| formula | space group | case | method | remark | result |
|---|---|---|---|---|---|
| tetragonal SrIrGe3 (1 0 0) surface | I4mm | 6.7 Å film | r2SCAN | - | workfunction 3.88 eV |
| monoclinic PtNi5GeSi5 | Pm | neutral antisite platinum on the nickel sublattice (next to 1 Ge and 5 Si), 24-atom cell | HSE06 | - | density of electronic states g(E) within roughly 0.4 eV on either side of the Fermi level 0.199 states/eV per atom |
| orthorhombic Sr3Al2SnGe | Imm2 | - | SevenNet-0 (machine-learned potential) | without LO-TO splitting | top zone-centre optical mode 335 cm⁻¹ |
| rhombohedral Mn2Ni3Ge | R-3m | antimony substituting for germanium, 1 in 4 | PBEsol | - | density of electronic states g(E) within roughly 0.4 eV on either side of the Fermi level 0.687 states/eV per atom; spin polarization near the Fermi level -22.83 %; net spin magnetic moment per cell 33 μB; max. atomic spin moment m_s 3.583 μB |
| monoclinic Co2Ni3Al2 (0 0 1) surface | C2/m | 11.2 Å film | MACE-MPA-0 (machine-learned potential) | - | surface energy per unit area 2.75 J/m2 |
| orthorhombic Au8CdInSb6 | Immm | - | r2SCAN | - | ΔE_f -0.06 eV atom⁻¹ |
| cubic LiCu3MnS4 | P-43m | neutral lithium vacancy defect, 36-atom cell | PBEsol | - | average nearest-neighbor outward relaxation at the defect site 0.014 Å; greatest distance moved by any host atom 0.019 Å |
| Zr3Pd4 | R-3 | In substituting for Pd (site 2 of 3), 1 in 16 | r2SCAN | - | density of electronic states g(E) within roughly 0.4 eV on either side of the Fermi level 0.752 states/eV per atom |